Calculations on a configurationally random alloy of CaAl0.75Lu1.25O4 (Pnma) with r2SCAN meta-GGA yield a mean nearest neighbour distances (Lu–O) of 2.21 Å and a mean nearest neighbour distances (Al–O) of 2.02 Å.